amorphous InGaZnO4 of low density (4.75 g/cm³), In atom (neighbours O at 2.05, 2.15, 2.15, 2.17 and 2.18 Å; nearest metal Ga at 3.07 Å; 3.03 Å from the defect) at an O vacancy holding one H (charge 0; as H on metal; the missing O was bonded to 2 In, 1 Ga and 1 Zn; nearest metals Zn at 2.0 Å, Ga at 2.2 Å, In at 2.6 Å, In at 2.9 Å and Ga at 3.2 Å) by LAK on r²SCAN geometries (remark: a learned potential made the glass; this form is never the stable one in HSE06) => s-orbital spin population in the atom's PAW sphere 0.002 electrons, atomic p spin population (PAW sphere) -0.001 electrons, d-projected spin population within the atomic PAW sphere 0.000 electrons